Calculated properties

| Compound | Symmetry | System | Method | Result |
|---|---|---|---|---|
| Sn2GeSi | P-4m2, #115 | +0.5% strain applied along the [110] axis | PBEsol | ΔE vs. the undeformed cell 0.107 meV atom⁻¹; uniaxial normal stress (compression negative) 0.322 GPa |
| Ti2W3CN4 | P3m1, #156 | (0001) plane strained biaxially by -1% | PET-MAD-S 1.6 (machine-learned potential) | ΔE vs. the undeformed cell 3.770 meV atom⁻¹; mean in-plane stress (negative in compression) -6.093 GPa |
| ZrTiH2 | Pmmm, #47 | +2% strain applied along the [010] axis | SevenNet-0 (machine-learned potential) | ΔE vs. the undeformed cell 1.419 meV atom⁻¹; uniaxial normal stress (compression negative) 1.861 GPa |
| Ba2SrHfTi2O9 | Cmmm, #65 | (001) plane strained biaxially by -1% | MACE-MPA-0 (machine-learned potential) | ΔE vs. the undeformed cell 2.818 meV atom⁻¹; mean in-plane stress (negative in compression) -3.434 GPa |